Simulation summary

When an O vacancy with added 2 H near the interface of amorphous Al2O3 on β-Ga2O3(-201) (3.3 Å into the β-Ga2O3 from interface 1) is calculated with HISS (remark: one site in one model; the passivant doesn't stay bonded at the defect; not checked against measurements), the binding energy (positive if bound) relative to 2 free H atoms (Fermi level at the VBM of β-Ga2O3) is 10.64 eV.